Simulation summary

Crystal & Space group & Method & Remark & Pugh's ratio B/G & Speed of longitudinal sound waves [km/s] & Transverse speed of sound [km/s] & Average sound velocity [km/s] & Debye temperature θD [K] & κph,min [W/m-K] \\
\hline
orthorhombic Sr2LaF8 & Immm & DFT (r2SCAN) & - & 2.11 & 4.89 & 2.64 & 2.94 & 364 & 0.98 \\
rhombohedral BaCa2Cu2Ge2 & R-3m & DFT (r2SCAN) & metallic, and in good metals electrons carry most of the heat & 1.60 & 4.08 & 2.38 & 2.64 & 271 & 0.58 \\
hexagonal Y3IrPtIn3 & P-6 & DFT (r2SCAN) & metallic, and in good metals electrons carry most of the heat & 2.32 & 3.96 & 2.07 & 2.32 & 242 & 0.56 \\
tetragonal ThMn4Al8 & I4/mmm & DFT (r2SCAN) & metallic, and in good metals electrons carry most of the heat & 1.28 & 6.03 & 3.73 & 4.12 & 487 & 1.2 \\
triclinic Ca4CrN4 & P-1 & DFT (r2SCAN) & - & 2.12 & 6.97 & 3.75 & 4.19 & 505 & 1.3 \\
rhombohedral NaBi2FeO6 & R3 & r2SCAN+U & - & 2.23 & 4.88 & 2.59 & 2.89 & 361 & 0.99 \\
Ta5CrRu4 & P4/mmm & DFT (r2SCAN) & metallic, and in good metals electrons carry most of the heat & 2.61 & 5.17 & 2.60 & 2.92 & 348 & 0.93 \\
tetragonal Cd2GeSiP4 & I-4 & DFT (r2SCAN) & - & 1.93 & 5.56 & 3.08 & 3.43 & 366 & 0.84 \\